Simulation summary

Ge2S5Sc2 in P-3m1, two-dimensional crystal, 2-layer-thick film / DFT (LDA) / ionization energy 6.26 eV
ordered ZnS0.6Se0.2Te0.2 in Imm2, (100) slab, 4.0 Å thin film / DFT-PBE / ionization energy 5.15 eV
GeSc2SeTe3 in Imm2, (010) slab, 11.6 Å thin film / DFT (LDA) / ionization energy 4.84 eV
GeS2Sb2Te2, neutral Te(S) (3-fold site) in a sheet, cell size N_atoms = 28 / DFT-PBE (remark: doubtful) / ionization energy 5.09 eV
ordered GaP0.5As0.5 in Pmn21, (100) slab, 3.9 Å thin film / DFT-PBEsol / ionization energy 5.40 eV
PbCdTe2 in R-3m, (11-20) surface, 9.0 Å film / BLYP / ionization energy 4.58 eV
Ruddlesden-Popper Ba2O4Zr in I4/mmm, (001) slab, 20.2 Å thin film / DFT (LDA) / ionization energy 4.15 eV
hexagonal zinc monosulfide, (11-20) slab, 5.8 Å thin film / DFT-PBE / ionization energy 6.24 eV [measured: ZnS (phase not stated): ionisation energy 7.5 eV]
scandium sesquitelluride, two-dimensional crystal / r2SCAN+rVV10 / ionization energy 5.69 eV
BiGe2Sb3Te8 in Pm, two-dimensional crystal, thickness 1 layer / HSE06@PBE (remark: doubtful) / ionization energy 4.66 eV
BiS3Sb in Cm, two-dimensional crystal, thickness 1 layer / LAK (remark: doubtful) / ionization energy 6.52 eV
magnesium tin nitride in R3m, (11-20) slab, 5.1 Å thin film / PBE+D3(BJ) / ionization energy 4.84 eV
ordered Sn0.5Ge0.5O2 in P21/c, (010) slab, 7.0 Å thin film / DFT-PBEsol / ionization energy 7.91 eV
Bi2Te3 in R-3m, sheet, 2 layers / HSE06@PBE / ionization energy 5.08 eV [measured: Bi2Te3 (R-3m): ionisation energy 5.3 eV (photoemission threshold)]
CdZnTe2 in Cm, (010) surface, 4.4 Å film / DFT-PBEsol / ionization energy 5.36 eV
NbVO5 (niobium vanadium oxide) in Cm, (010) slab, 3.7 Å thin film / DFT-r2SCAN / ionization energy 7.14 eV
elemental silicon, (111) slab, H-passivated thin film, t = 9.4 Å / DFT (LDA) / ionization energy 4.93 eV
yttrium sesquioxide in P-421c, (001) slab, 5.9 Å thin film / optB88-vdW / ionization energy 4.14 eV
alpha-cristobalite-like carbon dioxide, (101) slab, 9.9 Å thin film / HSE03 / ionization energy 10.61 eV
trirutile-type magnesium ditantalate, (001) slab, 4.6 Å thin film / DFT-PBEsol / ionization energy 7.30 eV
In3AlGa2S3Se3, Te substituting for Se in a sheet, 1 in 9 / DFT-PBEsol (remark: doubtful) / ionization energy 5.43 eV
GeSi3Sn2 in I-4m2, (100) slab, H-passivated thin film, t = 6.2 Å / DFT (LDA) / ionization energy 4.62 eV
zinc blende Si0.5Ge0.5 in F-43m, (110) slab, H-passivated thin film, t = 7.8 Å / rSCAN / ionization energy 4.77 eV
ordered HgSe0.5Te0.5 in R3m, (11-20) slab, 4.5 Å thin film / HSEsol / ionization energy 5.66 eV
AlAs2Ga2Sb in Imm2, (100) slab, 4.2 Å thin film / HSE06@PBE / ionization energy 5.37 eV
ordered Hf0.5Zr0.5SSe in Cm, two-dimensional crystal, thickness 1 layer / optB88-vdW / ionization energy 6.06 eV
Bi2Sb4Se9, sheet / DFT-PBE / ionization energy 5.53 eV
ordered Mg0.5Zn0.5O in P4/mmm, (110) slab, 6.4 Å thin film / HSE06@PBE / ionization energy 5.84 eV
4H-Ge in P63/mmc, (0001) surface, 6.7 Å film, hydrogen-capped / PW91 / ionization energy 4.72 eV
intermetallic MgLiBi in F-43m, (110) slab, 6.9 Å thin film / DFT-r2SCAN / ionization energy 3.29 eV
SnGeHf2O6, Zr substituting for Hf in a sheet, 1 in 6 / DFT (LDA) (remark: doubtful) / ionization energy 6.13 eV
ordered CdSe0.5Te0.5 in R3m, (11-20) slab, 4.5 Å thin film / HSE06@PBE / ionization energy 5.99 eV